DFT results

Sr₂CaAu intermetallic (P4mm)
functional: SevenNet-0 (machine-learned potential)
elastic constant C44: 5.67 GPa
Poisson's ratio (Hill average): 0.345
longitudinal speed of sound in a polycrystal: 2.635 km/s
transverse speed of sound in a polycrystal: 1.281 km/s
elastic Debye temperature: 127.9 K

TiWRu₆ intermetallic (P4/mmm)
functional: PET-OMAD-S (machine-learned potential)
elastic constant C44: 158.3 GPa
Poisson's ratio (Hill average): 0.305
longitudinal speed of sound in a polycrystal: 5.952 km/s
transverse speed of sound in a polycrystal: 3.151 km/s
elastic Debye temperature: 436.7 K

LiSr₂PO (P4/mmm)
functional: SG4
elastic constant C44: 42.90 GPa
Poisson's ratio (Hill average): 0.196
longitudinal speed of sound in a polycrystal: 5.618 km/s
transverse speed of sound in a polycrystal: 3.455 km/s
elastic Debye temperature: 418.4 K

HfPdAgSn intermetallic (F4̄3m)
functional: HISS
elastic constant C44: 69.49 GPa
Poisson's ratio (Hill average): 0.417